{"compound": "MgSnO3", "space_group": "R3m", "method": "DFT (LDA)", "theoretical band gap [eV]": 0.00, "lab value": "MgSnO3 (phase not stated): optical gap 3.38 eV (film, direct allowed, spray-deposited from 1:1 Mg:Sn solution, annealed at 500 C, Tauc plot)"}